InAs (space group #216), (110) antiphase boundary, rigidly shifted along the boundary plane from the ideal structure, periodicity 30 Å
functional: HSE06 on r2SCAN geometries
remark: not checked against measurements; the cell has little or no gap
calculated band gap reduction: 0.308 eV
valence-band offset relative to the perfect crystal (positive when the edge is higher): 0.306 eV
conduction band minimum relative to that of the pristine bulk: -0.002 eV
calculated energy gap E_g of the pristine crystal (no fault): 0.345 eV